Simulation summary

r²SCAN gives Y4Mg5Co2 in P2/m an average volume of yttrium atoms by Bader partitioning of 20.0 Å3, an average volume of magnesium atoms by Bader partitioning of 26.0 Å3 and an average volume of cobalt atoms by Bader partitioning of 30.8 Å3.

r2SCAN+rVV10 predicts that CuC10N2H6I4Br2 in P-1 has an average volume of copper atoms by Bader partitioning of 12.3 Å3, an average volume of carbon atoms by Bader partitioning of 10.4 Å3, an average volume of nitrogen atoms by Bader partitioning of 11.8 Å3, an average volume of hydrogen atoms by Bader partitioning of 6.2 Å3, an average volume of iodine atoms by Bader partitioning of 43.3 Å3 and an average volume of bromine atoms by Bader partitioning of 39.4 Å3.